Formula  System  Method  Remark  Result
transfer of the cyclic CCHCHCHCH ligand from adsorbed Mo(cyclo[CCHCHCHCH])(CO)2(NO) to the Mo(321) surface, giving Mo(CO)2(NO)* and cyclo[CCHCHCHCH]*  -  harmonic transition-state theory on RPBE//rev-vdW-DF2  an adsorbate's ring lies on the surface, and has nearly left its metal  log10 of the forward rate coefficient in s⁻¹ at 200 °C 1.5; log10 of the forward rate coefficient in s⁻¹ at 300 °C 3.5; log10 of the forward rate coefficient in s⁻¹ at 400 °C 5.0
the reaction CH2CC(O)O* → CHCC(O)O* + H* on Ir(100)  -  harmonic transition-state theory on optB88-vdW//rev-vdW-DF2  the same calculation in rev-vdW-DF2 missed its lab check on barriers  log10 of the forward rate coefficient in s⁻¹ at 200 °C 8.8; log10 of the forward rate coefficient in s⁻¹ at 300 °C 9.5; log10 of the forward rate coefficient in s⁻¹ at 400 °C 10.1; log10 of the site-normalized backward rate constant in s⁻¹ at unit coverages, 300 °C 7.3
reaction Ru(Me-amd)2(CO)2* + O* → Ru(Me-amd)2(CO)* + CO2* on Ru(0001) precovered with 5.0 O per nm²  1.59 nm² cell, Me-amd: N,N'-dimethylacetamidinate  harmonic transition-state theory on rev-vdW-DF2  this method missed its lab check on clean surfaces' barriers; the barrier may be far too high, as the path may not begin at the reactant's lowest pose; a lower path, on which other bonds change too, may exist; the barrier may be too low, as DFT didn't follow the whole path; DFT didn't follow the whole path; may be too fast, as any rise to the separated fragments isn't counted  lg(kf/s⁻¹) at 200 °C, site-normalised, unit coverages -13.6; lg(kf/s⁻¹) at 300 °C, site-normalised, unit coverages -8.6; lg(kf/s⁻¹) at 400 °C, site-normalised, unit coverages -5.1
reaction Rh(EtCp)(chd)* → Rh(chd)* + (EtCp)* on Rh(211) precovered with 7.9 O per nm²  1.78 nm² cell, chd: 1,3-cyclohexadiene  harmonic transition-state theory on r²SCAN+rVV10//rev-vdW-DF2  the same calculation in rev-vdW-DF2 missed its lab check on clean surfaces' barriers; the layer rearranges into a higher form than its reference, and a lower one may exist; an adsorbate's ring lies on the surface, and has nearly left its metal; a lower path may have been missed; the slab's lower magnetic state isn't used; may be too fast, as any rise to the separated fragments isn't counted  log10 of the forward rate coefficient in s⁻¹ at 200 °C 8.7; log10 of the forward rate coefficient in s⁻¹ at 300 °C 9.5; log10 of the forward rate coefficient in s⁻¹ at 400 °C 10.1